Formula	Symmetry	Functional	Eg (r2SCAN+SOC) [eV]	measured
Nb2O5	No. 5	r2SCAN + SOC	2.30	Nb2O5 (amorphous): band gap = 3.4 eV
ZrGaCuS3	No. 63	r2SCAN + SOC	0.81	-
SrCl6F2	No. 2	r2SCAN + SOC	1.93	-
AlSc3C3	No. 62	r2SCAN + SOC	0.25	-
Bi4GeSe7	No. 164	r2SCAN + SOC	0.12	-
ZnYCsBr6	No. 149	r2SCAN + SOC	3.84	-
Cs2ZrSb2	Ibam	r2SCAN + SOC	0.57	-
TiCuAgS3	No. 11	r2SCAN + SOC	0.35	-
PaNaBr6	No. 12	r2SCAN + SOC	2.08	-
C18H12ClN5	P-1	r2SCAN + SOC	3.27	-
KSbF5	No. 8	r2SCAN + SOC	3.82	-
TlVO2F2	P21/m	r2SCAN + SOC	1.95	-
Na3Y3PdO8	R-3m	r2SCAN + SOC	1.85	-
C10H14N2O2S	No. 2	r2SCAN + SOC	3.89	-
Sn4Au4Zr2Hf	No. 121	r2SCAN + SOC	0.42	-
C16H16FNO3	No. 4	r2SCAN + SOC	2.71	-